Computed values

When regular O atom near the a-SiO<sub>2</sub>/a-InGaZnO<sub>4</sub> interface (model 2) (2.9 Å into the amorphous SiO2 from interface 1, total charge +1, reaction: O-H → H on another O, sought towards the channel's middle) is calculated with HSE06 + transition-state theory with a kT/h prefactor (remark: one path at one site in one model; only one step of a longer route, starting from an intermediate; not checked against measurements), the log10 of the zero-point-energy-corrected forward reaction frequency in Hz (s⁻¹) at 125 °C is 4.6, the log10 of the zero-point-energy-corrected forward reaction frequency in Hz (s⁻¹) at 400 °C is 8.2, the zero-point-corrected log10 of the reverse reaction rate in s⁻¹ at 125 °C is -10.3 and the zero-point-corrected log10 of the reverse reaction rate in s⁻¹ at 400 °C is -0.6.

When an O vacancy near the interface of amorphous ZrO2 on amorphous Al2O3 (0.9 Å into the amorphous Al2O3 from interface 1, total charge +2, reaction: H in the O vacancy + H on a nearby anion → the vacancy + H2) is calculated with HISS + transition-state theory with a kT/h prefactor (remark: one path at one site in one model; an end point may not be fully relaxed; may include a change elsewhere in the stack; not checked against measurements), the log10 of the zero-point-energy-corrected forward reaction frequency in Hz (s⁻¹) at 125 °C is 3.2 and the log10 of the zero-point-energy-corrected forward reaction frequency in Hz (s⁻¹) at 400 °C is 7.4.

We ran HSE06 + transition-state theory with a kT/h prefactor on an intact Si-O bond near the interface of m-HfO<sub>2</sub>(001) on amorphous SiO<sub>2</sub> (0.6 Å into the amorphous SiO2 from interface 2, total charge 0, reaction: Si-O + H2 → Si-H + H-O) (remark: one path at one site in one model; the bonds that change differ from those named; not checked against measurements) and found that its log10 of the zero-point-energy-corrected forward reaction frequency in Hz (s⁻¹) at 125 °C is -26.9, its log10 of the zero-point-energy-corrected forward reaction frequency in Hz (s⁻¹) at 400 °C is -10.4, its zero-point-corrected log10 of the reverse reaction rate in s⁻¹ at 125 °C is 1.9 and its zero-point-corrected log10 of the reverse reaction rate in s⁻¹ at 400 °C is 6.6.

When a single oxygen vacancy near the interface between (100)-oriented orthorhombic Hf<sub>0.5</sub>Zr<sub>0.5</sub>O<sub>2</sub> and the amorphous SiO<sub>2</sub> beneath it (0.3 Å into the orthorhombic Hf0.5Zr0.5O2 from interface 2, total charge 0, reaction: the O vacancy + H2 → 2 H on its cations) is calculated with r2SCAN + transition-state theory with a kT/h prefactor (remark: one path at one site in one model; may include a change elsewhere in the stack; not checked against measurements), the log10 of the zero-point-energy-corrected forward reaction frequency in Hz (s⁻¹) at 125 °C is 0.5, the log10 of the zero-point-energy-corrected forward reaction frequency in Hz (s⁻¹) at 400 °C is 5.8, the zero-point-corrected log10 of the reverse reaction rate in s⁻¹ at 125 °C is -3.9 and the zero-point-corrected log10 of the reverse reaction rate in s⁻¹ at 400 °C is 3.2.

We ran HISS + transition-state theory with a kT/h prefactor on an As dangling bond (back-bonded to two Ga) near the Al<sub>2</sub>O<sub>3</sub>/As-terminated GaAs(001) interface (0.7 Å into the GaAs from interface 1, the upper As-terminated (001) face of GaAs against Al2O3, total charge -1, reaction: As-H + H in a bond of the channel → bare As + H2) (remark: one path at one site in one model; the bonds that change differ from those named; the H2 is bound to the site; an end point may not be fully relaxed; more than one step, with one saddle converged; not checked against measurements) and found that its log10 of the zero-point-energy-corrected forward reaction frequency in Hz (s⁻¹) at 125 °C is -7.5 and its log10 of the zero-point-energy-corrected forward reaction frequency in Hz (s⁻¹) at 400 °C is 1.1.

We ran HISS + transition-state theory with a kT/h prefactor on near-interfacial V_O in an amorphous HfO<sub>2</sub>/Al<sub>2</sub>O<sub>3</sub> bilayer, both layers amorphous (0.1 Å into the amorphous Al2O3 from interface 1, total charge 0, reaction: the O vacancy + H2 → 2 H on its cations) (remark: one path at one site in one model; the vacancy has moved by the start; more than one step, with one saddle converged; a lower spin state wasn't relaxed; not checked against measurements) and found that its log10 of the zero-point-energy-corrected forward reaction frequency in Hz (s⁻¹) at 125 °C is -0.5 and its log10 of the zero-point-energy-corrected forward reaction frequency in Hz (s⁻¹) at 400 °C is 5.2.

We ran RPBE + transition-state theory with a kT/h prefactor on a Si dangling bond (backed by three N) near the interface of Si3N4 on the polar faces of Al0.25Ga0.75N (1.0 Å into the amorphous Si3N4 from interface 2, the N face, (000-1), of Al0.25Ga0.75N against Si3N4, total charge 0, reaction: Si-H + H′2 → Si-H′ + HH′) (remark: one path at one site in one model; not checked against measurements) and found that its log10 of the zero-point-energy-corrected forward reaction frequency in Hz (s⁻¹) at 125 °C is -6.8, its log10 of the zero-point-energy-corrected forward reaction frequency in Hz (s⁻¹) at 400 °C is 1.5, its zero-point-corrected log10 of the reverse reaction rate in s⁻¹ at 125 °C is -16.2 and its zero-point-corrected log10 of the reverse reaction rate in s⁻¹ at 400 °C is -4.1.

When an oxygen vacancy near the a-SiO<sub>2</sub>/β-Ga<sub>2</sub>O<sub>3</sub>(-201) interface (5.1 Å into the amorphous SiO2 from interface 1, total charge 0, reaction: Si-Si + H2 → Si-H + H-Si) is calculated with HSE06 + transition-state theory with a kT/h prefactor (remark: one path at one site in one model; the reactants have a lower arrangement; not checked against measurements), the log10 of the zero-point-energy-corrected forward reaction frequency in Hz (s⁻¹) at 125 °C is -9.5 and the log10 of the zero-point-energy-corrected forward reaction frequency in Hz (s⁻¹) at 400 °C is -0.1.

We ran RPBE + transition-state theory with a kT/h prefactor on an O vacancy near the interface of amorphous Al2O3 on amorphous SiO2 (2.6 Å into the amorphous Al2O3 from interface 1, total charge 0, reaction: the O vacancy + H2 → 2 H on its cations) (remark: one path at one site in one model; not checked against measurements) and found that its log10 of the zero-point-energy-corrected forward reaction frequency in Hz (s⁻¹) at 125 °C is 10.2, its log10 of the zero-point-energy-corrected forward reaction frequency in Hz (s⁻¹) at 400 °C is 11.5, its zero-point-corrected log10 of the reverse reaction rate in s⁻¹ at 125 °C is -12.5 and its zero-point-corrected log10 of the reverse reaction rate in s⁻¹ at 400 °C is -1.9.

When regular Al–O bond, near-interface, Al<sub>2</sub>O<sub>3</sub> on In<sub>0.5</sub>Ga<sub>0.5</sub>As(110) (1.8 Å into the amorphous Al2O3 from interface 1, the upper (110) face of In0.5Ga0.5As against Al2O3, total charge 0, reaction: Al-O + H2 → Al-H + H-O) is calculated with RPBE + transition-state theory with a kT/h prefactor (remark: one path at one site in one model; may include a change elsewhere in the stack; no saddle lies above both ends; not checked against measurements), the log10 of the zero-point-energy-corrected forward reaction frequency in Hz (s⁻¹) at 125 °C is 0.5 and the log10 of the zero-point-energy-corrected forward reaction frequency in Hz (s⁻¹) at 400 °C is 5.8.

We ran RPBE + transition-state theory with a kT/h prefactor on a Si dangling bond backed by two Si and one Ge near the interface of the HfO<sub>2</sub>/SiO<sub>2</sub> stack on Si<sub>0.75</sub>Ge<sub>0.25</sub>(001) strained to Si (0.4 Å into the Si0.75Ge0.25 from interface 1, the upper (001) face of Si0.75Ge0.25 against SiO2, total charge 0, reaction: Si-H + H2O → Si-OH + H2) (remark: one path at one site in one model; more than one step, with one saddle converged; not checked against measurements) and found that its log10 of the zero-point-energy-corrected forward reaction frequency in Hz (s⁻¹) at 125 °C is -19.6 and its log10 of the zero-point-energy-corrected forward reaction frequency in Hz (s⁻¹) at 400 °C is -6.1.

When a regular C-C bond near the interface of SiO2 on the polar faces of 4H-SiC (model 4) (1.1 Å into the 4H-SiC from interface 1, the Si face, (0001), of 4H-SiC against SiO2, total charge +1, reaction: among the atoms of C-H-C, a step that breaks C-H and forms C-C and O-H) is calculated with HISS + transition-state theory with a kT/h prefactor (remark: one path at one site in one model; a more direct path may be much lower; not checked against measurements), the log10 of the zero-point-energy-corrected forward reaction frequency in Hz (s⁻¹) at 125 °C is -3.5 and the log10 of the zero-point-energy-corrected forward reaction frequency in Hz (s⁻¹) at 400 °C is 3.4.

We ran HISS + transition-state theory with a kT/h prefactor on V_O near the SiO<sub>2</sub>/GaN interface on the polar faces of GaN (6.1 Å into the amorphous SiO2 from interface 1, the Ga face, (0001), of GaN against SiO2, total charge 0, reaction: Si-Si + HF → Si-F + H-Si) (remark: one path at one site in one model; may include a change elsewhere in the stack; not checked against measurements) and found that its log10 of the zero-point-energy-corrected forward reaction frequency in Hz (s⁻¹) at 125 °C is 0.2, its log10 of the zero-point-energy-corrected forward reaction frequency in Hz (s⁻¹) at 400 °C is 5.6, its zero-point-corrected log10 of the reverse reaction rate in s⁻¹ at 125 °C is -40.4 and its zero-point-corrected log10 of the reverse reaction rate in s⁻¹ at 400 °C is -18.4.

We ran r2SCAN+rVV10 + transition-state theory with a kT/h prefactor on a dangling bond on Si bonded to two O and one Ge, near the interface between SiO<sub>2</sub> and the underlying Ge(001) (1.1 Å into the amorphous SiO2 from interface 2, total charge 0, reaction: Si• + H2 → Si-H + H) (remark: one path at one site in one model; the bonds that change differ from those named; the released atom ends up bonded, not free; an end point may not be fully relaxed; the path dips below its start; the same calculation in HSE06 missed its lab check) and found that its log10 of the zero-point-energy-corrected forward reaction frequency in Hz (s⁻¹) at 125 °C is -6.9 and its log10 of the zero-point-energy-corrected forward reaction frequency in Hz (s⁻¹) at 400 °C is 1.5.

When an intact Si-N bond near the interface of nitrogen-treated SiO<sub>2</sub> on Si(001) (0.0 Å into the amorphous SiO2 from interface 2, total charge 0, reaction: Si-N + H2 → Si-H + H-N) is calculated with RPBE + transition-state theory with a kT/h prefactor (remark: one path at one site in one model; not checked against measurements), the log10 of the zero-point-energy-corrected forward reaction frequency in Hz (s⁻¹) at 125 °C is -6.4, the log10 of the zero-point-energy-corrected forward reaction frequency in Hz (s⁻¹) at 400 °C is 1.7, the zero-point-corrected log10 of the reverse reaction rate in s⁻¹ at 125 °C is 1.8 and the zero-point-corrected log10 of the reverse reaction rate in s⁻¹ at 400 °C is 6.6.

We ran r2SCAN+rVV10 + transition-state theory with a kT/h prefactor on a normal Ge-Ge bond in the near-interface region of GeO<sub>2</sub> on (001)-oriented Ge (model 2) (0.0 Å into the Ge from interface 1, total charge 0, reaction: Ge-Ge + HF → Ge-F + H-Ge) (remark: one path at one site in one model; may include a change elsewhere in the stack; not checked against measurements) and found that its log10 of the zero-point-energy-corrected forward reaction frequency in Hz (s⁻¹) at 125 °C is -8.1 and its log10 of the zero-point-energy-corrected forward reaction frequency in Hz (s⁻¹) at 400 °C is 0.7.